{"compound": "alpha-cristobalite SiO2 (101) surface carrying 4.9 × 10¹⁴ single silanols/cm²", "system": "band of the umbrella of CH3 bonded to Si (3 modes per cell) at the reacting site before the step O-SiMe3* + BCl3 → O-BCl2* + SiMe3Cl (earlier: SiMe3(NMe2) binds at O-H and loses NMe2 as HNMe2), 1.6 nm² supercell", "method": "r2SCAN+rVV10", "remark": "not checked against measurements", "infrared intensity I_⊥ (per cell, field perpendicular to the surface plane) [km/mol]": 19}